{"formula": "non-crystalline InGaZnO4", "case": "Zn atom (bonded to 4 O; 3.15 Å from the defect) at an O vacancy (charge +2; the missing O was bonded to 2 In, 1 Ga and 1 Zn; nearest metals Ga at 2.1 Å, In at 2.4 Å, Zn at 2.6 Å, In at 2.8 Å and Zn at 3.2 Å)", "xc": "r²SCAN", "remark": "not checked against measurements; a learned potential made the glass; includes a lasting rearrangement of the glass; without the cell's charged background, about 0.2 eV higher per unit of positive charge; with the core hole its sign may differ", "Zn 1s XPS binding energy shift (initial-state approximation) referenced to the mean of all Zn sites in the defect-free film [eV]": -0.04, "Zn 1s BE shift (initial state only, same atom, defective minus pristine) [eV]": 0.21}